Computed values

Within DFT-PBE, KNaPbPN (space group Pmm2, #25) is found to have an energy of mixing from KNaPbN2 and KNaPbP2 in the P-4m2 structure of 42.85 meV/atom.